Simulation summary

Formula  Case  Method  Remark  Reverse activation barrier from the separately adsorbed products [eV]
HCOOH(ads) → CHOH(ads) + O(ads) on Ru(0001) with 0.6 nm⁻² of preadsorbed para-cymene  1.59 nm² cell, cymene: p-cymene  RPBE//rev-vdW-DF2  an adsorbed state may be short-lived  0.95